First-principles data

At the DFT-LDA level, ZrTe2S6 in C2/m (remark: doubtful: it includes the strain energy of another functional's geometry) shows a formation energy of -0.58 eV per atom.

At the r2SCAN meta-GGA level, SrCaAu2P2 in P-3m1 shows a formation energy of -1.03 eV per atom.

At the MS0 level, TiWCu in I4mm shows a formation energy of 0.20 eV per atom.

According to r2SCAN meta-GGA, ZrVGe in P4/nmm has a formation energy of -0.76 eV per atom.

According to SevenNet-0 (machine-learned potential), MgNiP in P-6m2 has a formation energy of -0.62 eV per atom.

According to DFT (PBEsol), CdSnO2 in I-42d has a formation energy of -0.96 eV per atom.

At the HSE06 hybrid DFT level, Sc2Ru3Sn in P-3m1 shows a formation energy of -0.71 eV per atom.

According to r2SCAN meta-GGA, Mn4Pd4BiSb3 in P-43m has a formation energy of -0.44 eV per atom.

At the mBEEF level, Ti4InSiN2 in P-6m2 shows a formation energy of -1.18 eV per atom.

At the HSE06 hybrid DFT level, InGaAl2P2Sb2 in P2 shows a formation energy of -0.34 eV per atom.

According to vdW-DF, ScYN2 in P4/nmm (remark: doubtful: it includes the strain energy of another functional's geometry) has a formation energy of -2.07 eV per atom.

According to HSE06 hybrid DFT, Pb3Ge7 in R3m has a formation energy of 0.21 eV per atom.

According to SevenNet-0 (machine-learned potential), WPt2Ni2 in C2/m (remark: doubtful: it relaxed to a cell whose proportions differ from the given one's by over 8%) has a formation energy of -0.30 eV per atom.

According to DFT (PBEsol), Al2SSe2 in I41md has a formation energy of -0.86 eV per atom.

According to SCAN+rVV10, TiIr2Zn in P4/mmm has a formation energy of -0.77 eV per atom.

At the DFT-LDA level, CaFeOS in Cmc21 (remark: doubtful: it includes the strain energy of another functional's geometry) shows a formation energy of -1.78 eV per atom.